Computed values

At the PBEsol level, ScInTa2O8 (Cm) (remark: doubtful: the cell and its end members may not have kept one structure) shows an energy relative to the composition-weighted average of ScTaO₄ and InTaO₄ in their Cmc21 forms of 12.38 meV per atom.